the gas-phase dissociation BCl(NEt2) → B(NEt2) + Cl | B2GP-PLYP-D3(BJ)//ωB97X-D3(BJ) (remark: not checked against measurements) | 0 K bond dissociation energy 3.79 eV
nickel cluster (n = 2) on a bare GaN(10-10) substrate, lowest form found, unreacted with the surface | r2SCAN+rVV10 (remark: this method missed its lab check) | energy gain per atom on clustering of isolated adatoms (positive if clustering is favorable) 0.68 eV | detachment energy of one atom to an isolated adatom 1.35 eV | E_f/atom, referenced to the bulk metal 1.39 eV | binding energy per atom relative to free atoms (positive = bound) 3.46 eV
MgAlSi (Pnma, No. 62), (011) top surface, current in that plane and perpendicular to [100], single crystal with fully diffuse surfaces | r2SCAN + a Boltzmann size-effect model (remark: not checked against measurements; its bulk resistivity comes from a calculation that missed its lab check) | 295 K resistivity of a 5 nm-thick film 23.7 uOhm cm | 295 K resistivity of a 10 nm-thick film 17.0 uOhm cm | 295 K resistivity of a 20 nm-thick film 13.3 uOhm cm
clean C54 TiSi2(001) surface, C atom (bonded to H and 2 C, and to Ti of the surface; one of 2 alike) of intact adsorbed thiophene, coverage 0.64 per nm² | RPBE ΔSCF on r2SCAN+rVV10 geometries (remark: not checked against measurements; the thin slab distorts; the surface is metastable, as it has a lower form) | core-level C 1s binding-energy shift (relative to C bonded to H and 2 C in gaseous thiophene, after adding the adsorbate-free surface's work function) -2.42 eV
wurtzite ZnO alloyed with Ca at 8.33% of the cation sites, (0001) film at +1% biaxial strain, one quasi-random Zn44Ca4O48 cell, single domain | r2SCAN (remark: not checked against measurements) | e33 1.61 C/m2 | e31 -0.56 C/m2 | e15 -0.42 C/m2 | piezoelectric stress constant e31,f of a clamped thin film -1.58 C/m2
amorphous oxide with a metal composition of In:Ga:Zn = 1:3:2, Zn atom (neighbours O at 1.90, 1.95 and 2.09 Å; nearest metal Zn at 2.82 Å; 1.38 Å from the defect) at an O vacancy holding one H (charge 0; as H on metal; the missing O was bonded to 1 Ga and 3 Zn; nearest metals Zn at 1.4 Å, Ga at 1.8 Å, Ga at 3.2 Å, Zn at 3.4 Å and Ga at 3.6 Å) | r2SCAN (remark: a learned potential made the glass; this form is never the stable one in HSE06) | s-like net spin within the atom's PAW radius 0.034 electrons | p-orbital spin population in the atom's PAW sphere 0.035 electrons | d contribution to the atomic spin moment inside the PAW sphere 0.009 electrons
a-InGaZnO4, O atom (of a hydroxyl; neighbours Zn at 1.97 Å (which has 4 O), Zn at 2.10 Å (5 O), In at 2.18 Å (6 O); H at 0.993 Å; 0.99 Å from the defect) at interstitial H (charge -1; as a hydroxyl; nearest metals Zn at 2.4 Å, Zn at 2.5 Å, Zn at 2.6 Å, In at 2.6 Å and Ga at 2.8 Å) | LAK ΔSCF on r2SCAN geometries (remark: a learned potential made the glass; it may ionize in a larger cell; metals trap two of the electrons, and in HSE06 such forms are almost never as stable as charge +1; without the cell's charged background, about 0.2 eV higher per unit of positive charge) | O 1s chemical shift in binding energy, referenced to the average of all O sites in the defect-free film 1.54 eV
amorphous SiO2 bearing 2.1 trimethylsiloxy groups and 2.1 OH groups per nm², etch step (*O)3Si(OH) + H2O(g) → (*O)2Si(OH)2 + *OH (H2O breaking the Si-O back bond), at the Si that starts bonded to O at 1.60, O at 1.61, O at 1.62 and O at 1.65 Å, whose 1.65 Å bond breaks, 1.45 nm² cell | r2SCAN+rVV10 (remark: one patch of a glass that a learned potential made; one site of one small amorphous model) | out-of-plane dipole change per cell with the reaction products still adsorbed (relative to the surface before reaction, positive outwards) 0.44 e Å
Al(C2H5)2(acac) adsorbed on Al-terminated θ-CuAl2(001), acac: acetylacetonate | RPBE//rev-vdW-DF2 (remark: the same calculation in rev-vdW-DF2 missed its lab check) | adsorption energy, with more negative values meaning stronger binding -0.19 eV | formation energy (reference phases: Al(s), CH4(g), H2O(g), H2(g)) 7.53 eV
Al interstitial in a-SiOCN with 11% H, charge +3, Fermi level at mid-gap, mean over cells' lowest sites | PBEsol on r2SCAN geometries (remark: not checked against measurements; the glass is a bond-switching model; the glass settled further in some cells) | insertion energy relative to bulk Al 4.26 eV | solution energy relative to an isolated Al atom 0.45 eV
PH3 on monoclinic HfO2(001) after fluorination to 7.6 bridging F per square nanometre, coverage 0.95 per nm², intact | r2SCAN+rVV10 (remark: one of several forms of this termination; the surface is metastable, as it has a lower form) | shortest adsorbate–surface P–Hf distance 2.83 Å | largest P-H bond length change upon adsorption -0.012 Å
single Si vacancy at the mixed Pd/Si-terminated Pd2Si(11-21) surface (Fe2P type), top atoms shifted to the lowest form found in the cut's own cell | r2SCAN (remark: not checked against measurements; may depend on the cell's size; may not be converged with the cell's size; the crystal distorts easily, so it may depend on the cell) | size of the imaginary frequency along the reaction coordinate at the transition state, jump across [11-2] 0.2 THz
the reaction CHCHCHCC* → CCHCHCC* + H* on Mo/N-terminated β-Mo2N(001) | rev-vdW-DF2 | breaking C-H bond distance at the TS 1.47 Å | ν_imag of the transition state (magnitude, slab frozen) 692 1/cm | net adsorbate charge at the transition state from Bader analysis -1.84 e | ZPE correction to Ea,fwd -0.15 eV
molybdenum mononitride (Pnma, No. 62), ruthenium diffusion via vacancies, on Mo's site, paired with a vacancy of Mo, axes b < c < a | RPBE on r2SCAN geometries (remark: not checked against measurements; the perfect host can distort, which makes this less sure) | vacancy–solute binding energy, positive for attraction 0.24 eV
near-interface Si dangling bond with three C neighbours in SiO2 on the polar 4H-SiC surfaces, 0.8 Å into the 4H-SiC from interface 1, the Si face, (0001), of 4H-SiC against SiO2, total charge +1, reaction: Si-H + H in a bond of the channel → bare Si + H2 | HISS (remark: one path at one site in one model; the H2 is bound to the site; an end point may not be fully relaxed; the same calculation in HSE06 missed its lab check) | energy of the initial state relative to the neutral dangling bond alone, H2 in the gas and a hole at the valence edge of 4H-SiC -1.42 eV | energy of the transition state relative to the neutral dangling bond alone, H2 in the gas and a hole at the valence edge of 4H-SiC -0.77 eV | energy of the final state relative to the neutral dangling bond alone, H2 in the gas and a hole at the valence edge of 4H-SiC -1.75 eV
gas-phase ion-pair formation e⁻ + AsH2(SiMe3) → AsH2⁻ + SiMe3⁺ + e⁻ | CCSD(T)//ωB97X-D3(BJ) (remark: not checked against measurements) | thermochemical threshold at 0 K 7.96 eV